{"compound": "tetragonal OSn", "method": "LDA (VWN)", "remark": "doubtful: so small a gap may close between the k-points", "calculated Eg [eV]": 0.0, "experiment": "band gap = 0.7 eV (indirect, optical absorption)"}
{"compound": "Sb2SnTe4", "system": "nanosheet", "method": "PW91", "CBM depth below vacuum [eV]": 4.4}
{"compound": "Hg", "space_group": "P6/mmm", "system": "neutral O interstitial, 27-atom cell", "method": "DFT (PBEsol)", "largest host-atom relaxation distance [Å]": 0.473}
{"compound": "In2MnFeO6", "space_group": "P-6m2", "system": "neutral O vacancy (next to 3 Fe), 30-atom cell, from the pure elements", "method": "DFT (PBEsol)", "formation enthalpy [eV]": 2.8}
{"compound": "Al2Ga4N3P3", "space_group": "C222", "method": "DFT (PBEsol)", "conduction-band effective mass [m_e]": 0.16}
{"compound": "orthorhombic B2Ru", "method": "DFT (PBEsol)", "average DOS within approximately ±0.2 eV of the Fermi level [states/eV per atom]": 0.216}
{"compound": "wurtzite CdSe", "space_group": "P63mc", "system": "(11-20) surface, 4.3 Å film", "method": "DFT (PBE)", "remark": "doubtful: it includes the strain energy of another functional's geometry", "surface energy [J m⁻²]": 0.2}
{"compound": "CGeSi2", "space_group": "P3m1", "method": "RPBE", "average DOS within approximately ±0.4 eV of the Fermi level [states/eV per atom]": 0.228}
{"compound": "In", "system": "(0001) film, about 14 Å thick, with Sn for the outermost In", "method": "DFT (PBE)", "calculated Eg [eV]": 0.0}
{"compound": "O4TaV", "space_group": "Cmmm", "method": "DFT (PBEsol)", "formation energy [eV/atom]": -2.7}
{"compound": "α-GaLiO2(11-20) surface", "space_group": "R-3m", "system": "8.7 Å thick", "method": "DFT-LDA", "calculated Eg [eV]": 2.7, "experiment": "bulk GaLiO2 (orthorhombic, Pna21): band gap = 5.6 eV"}
{"compound": "CuPt-ordered GaInSb2(11-20) surface", "system": "6.8 Å thick", "method": "MACE-MPA-0+D3(BJ) (machine-learned potential)", "surface energy [J m⁻²]": 0.6}
{"compound": "MgTe2Zn(11-20) surface", "space_group": "P3m1", "system": "4.4 Å thick", "method": "DFT (PBEsol)", "valence band maximum below the vacuum level [eV]": 5.8}
{"compound": "Ti", "space_group": "Fm-3m", "system": "neutral H interstitial, 27-atom cell, from the pure elements", "method": "MACE-MPA-0 (machine-learned potential)", "formation enthalpy [eV]": -0.7}
{"compound": "CHf2N(110) surface", "space_group": "P4/mmm", "system": "9.1 Å thick", "method": "DFT (PBEsol)", "avg. NN distance rNN [Å]": 2.204, "slab thickness between the outermost nuclei [Å]": 6.974, "smallest interatomic separation [Å]": 2.115}
{"compound": "C3HfTa2", "space_group": "P-3m1", "system": "neutral Ta vacancy (site 2 of 3), calculated in a cell of 48 atoms", "method": "DFT (PBEsol)", "average DOS within approximately ±0.4 eV of the Fermi level [states/eV per atom]": 0.266}
{"compound": "Ti2Pt2GeSi", "space_group": "R3m", "method": "DFT (PBEsol)", "frequency of the lowest Γ-point optical mode (negative values denote imaginary frequencies) [1/cm]": 89.83}
{"compound": "Cd2Zn2SiGeS8", "space_group": "C2/m", "method": "PBEsol+D3", "formation energy [eV/atom]": -0.7}
{"compound": "O6Pb2SnTi", "space_group": "P4mm", "system": "In replacing Sn, 1 of 4 replaced", "method": "DFT (PBE)", "ΔE_sub [eV]": 1.2}
{"compound": "Hf2N5Ti3", "space_group": "I4/mmm", "method": "DFT (PBEsol)", "average DOS within approximately ±0.4 eV of the Fermi level [states/eV per atom]": 0.383}
{"compound": "La3Sc", "space_group": "Pm-3m", "method": "DFT (PBEsol)", "formation energy [eV/atom]": 0.0}
{"compound": "Se", "space_group": "P3_121", "system": "neutral H in an interstitial position, pure-element reservoirs, 27-atom supercell", "method": "DFT-LDA", "remark": "doubtful: it includes the strain energy of another functional's geometry", "formation enthalpy [eV]": 0.3}
{"compound": "MgZnSe2", "space_group": "R3m", "system": "(11-20) surface, 6.1 Å film", "method": "PBE0@PBE", "calculated Eg [eV]": 4.0}
{"compound": "L12 GaNi3(111) surface", "system": "6.1 Å thick", "method": "DFT (PBE)", "remark": "doubtful: it includes the strain energy of another functional's geometry", "surface energy [J m⁻²]": 1.6}